{"compound": "TiBi2FeO6", "space_group": "R-3", "system": "under biaxial strain of +1.5% in the (0001) plane", "method": "DFT (PBEsol)", "net spin moment [μB/atom]": 0.40}
{"compound": "Na3LaAs2", "space_group": "P-3m1", "method": "GW (G0W0@HSE06)", "theoretical Eg [eV]": 1.63}
{"compound": "Ti4CoS8", "space_group": "C2/m", "method": "r2SCAN meta-GGA", "net spin moment [μB/atom]": 0.11}
{"compound": "Ag5Cu3", "space_group": "I4mm", "system": "-2% [100] uniaxial strain", "method": "DFT (PBEsol)", "mean density of states in a window of roughly ±0.2 eV centred on EF [states/eV per atom]": 0.254, "strain-induced change in total energy [meV/atom]": 1.376, "longitudinal stress in uniaxial tension (+) or compression (−) [GPa]": -1.583}